Simulation summary

Q: What does rev-vdW-DF2 give for the elementary step SiFI* → SiI* + F* at the Co/Si-terminated (110) surface of CoSi2?
A: The F-Si bond length in the transition state (breaking bond) is 1.94 Å, the ν_imag of the transition state (magnitude, slab frozen) is 141 cm-1, the net Bader charge of the adsorbate at the transition state is -0.44 e and the zero-point vibrational energy correction to the forward reaction barrier is -0.03 eV.

Q: What does rev-vdW-DF2 give for the elementary step SiCl2F2* → SiCl2F* + F* at the Si/Ti-terminated (0001) surface of Ti5Si3 (remark: the program warned about an electronic state; the barrier may be too low, as DFT didn't follow the whole path; it probably has a faster way to split)?
A: The F-Si bond length in the transition state (breaking bond) is 2.29 Å, the ν_imag of the transition state (magnitude, slab frozen) is 97 cm-1, the net Bader charge of the adsorbate at the transition state is -1.33 e and the zero-point vibrational energy correction to the forward reaction barrier is -0.02 eV.